DFT results

## N-doped 2H-MoSe2 (P63/mmc, 6.25% of Se sites substituted, 2.0×10²¹ cm⁻³), bulk layered material, ordered neutral dopants, lattice constants fixed at pristine r2SCAN+rVV10 values, SOC neglected
TASK on r2SCAN+rVV10 geometries results
remark: not checked against measurements; its carriers are neither clearly free nor bound
CBM energy of the doped crystal relative to the pristine CBM, after alignment at the host cores: 0.130 eV
conduction-band-edge spectral weight after doping: 81 %
percentage contribution of nitrogen to the conduction band minimum (CBM): 0.5 %

## crystalline InGaZnO4 (R3m) at a substitutional W doping level of 3.1×10²¹/cm³ (Zn-site fraction 25%), crystal with separate Ga and Zn layers, neutral dopants in a periodic supercell, undoped r2SCAN lattice parameters, Cs site symmetry, without SOC
DFT-r2SCAN results
remark: not checked against measurements; another form is close in energy, and other methods may prefer it; its carriers are neither clearly free nor bound
CBM energy of the doped crystal relative to the pristine CBM, after alignment at the host cores: -0.169 eV
conduction-band-edge spectral weight after doping: 86 %
percentage contribution of tungsten to the conduction band minimum (CBM): 5.9 %
CB edge exchange splitting (minority spin minus majority spin): 0.247 eV

## β-Ga2O3 (C2/m) with S on 5.56% of the O sites (3.2×10²¹ cm⁻³), periodic array of neutral dopants, site beside 3 Ga (1 of them tetrahedral), at the undoped r2SCAN lattice, no spin-orbit coupling
TASK on r2SCAN geometries results
remark: not checked against measurements
CBM energy of the doped crystal relative to the pristine CBM, after alignment at the host cores: 0.252 eV
conduction-band-edge spectral weight after doping: 93 %
percentage contribution of sulfur to the conduction band minimum (CBM): 2.7 %

## 2H-WSe2:N (P63/mmc, [N] = 5.0×10²⁰ cm⁻³, 1.56% of Se sites), bulk layered material, ordered neutral dopants, lattice constants fixed at pristine r2SCAN+rVV10 values, SOC neglected
TASK on r2SCAN+rVV10 geometries results
remark: not checked against measurements; its carriers are neither clearly free nor bound
CBM energy of the doped crystal relative to the pristine CBM, after alignment at the host cores: 0.052 eV
conduction-band-edge spectral weight after doping: 94 %
percentage contribution of nitrogen to the conduction band minimum (CBM): 0.1 %
CB edge exchange splitting (minority spin minus majority spin): 0.015 eV

## heavily N-doped 4H-SiC (P6_3mc) with 2.78% substitution on the Si sublattice (1.3×10²¹ cm⁻³), ordered array of neutral impurities on quasi-cubic (k) sites, 4 nearest-neighbor C, pure host's r2SCAN lattice, local symmetry C1h, spin-orbit coupling neglected
HSE06 on r2SCAN geometries results
remark: not checked against measurements; another form is close in energy, and other methods may prefer it
CBM energy of the doped crystal relative to the pristine CBM, after alignment at the host cores: -0.035 eV
conduction-band-edge spectral weight after doping: 61 %
percentage contribution of nitrogen to the conduction band minimum (CBM): 8.1 %
CB edge exchange splitting (minority spin minus majority spin): -0.253 eV

## heavily Bi-doped 4H-SiC (P6_3mc) with 2.78% substitution on the C sublattice (1.3×10²¹ cm⁻³), neutral dopants periodically arranged on hexagonal sites (4 Si neighbors, symmetry 3m), undoped lattice constants from r2SCAN, SOC omitted
DFT-r2SCAN results
remark: not checked against measurements; another form is close in energy, and other methods may prefer it
CBM energy of the doped crystal relative to the pristine CBM, after alignment at the host cores: -0.194 eV
conduction-band-edge spectral weight after doping: 87 %
percentage contribution of bismuth to the conduction band minimum (CBM): 4.8 %
CB edge exchange splitting (minority spin minus majority spin): 0.081 eV

## heavily Ga-doped 4H-SiC (P6_3mc) with 6.25% substitution on the Si sublattice (3.0×10²¹ cm⁻³), neutral dopants periodically arranged on hexagonal sites (4 C neighbors, symmetry 3m), undoped lattice constants from r2SCAN, SOC omitted
TASK on r2SCAN geometries results
remark: not checked against measurements; another form is close in energy, and other methods may prefer it; its carriers are neither clearly free nor bound
CBM energy of the doped crystal relative to the pristine CBM, after alignment at the host cores: 0.215 eV
conduction-band-edge spectral weight after doping: 96 %
percentage contribution of gallium to the conduction band minimum (CBM): 2.4 %

## 3C-SiC (F-43m) with N on 3.7% of the Si sites (1.8×10²¹ cm⁻³), periodic array of neutral dopants, at the undoped r2SCAN lattice, site symmetry 3m, no spin-orbit coupling
LAK on r2SCAN geometries results
remark: not checked against measurements
CBM energy of the doped crystal relative to the pristine CBM, after alignment at the host cores: 0.115 eV
conduction-band-edge spectral weight after doping: 86 %
percentage contribution of nitrogen to the conduction band minimum (CBM): 5.8 %
CB edge exchange splitting (minority spin minus majority spin): -0.126 eV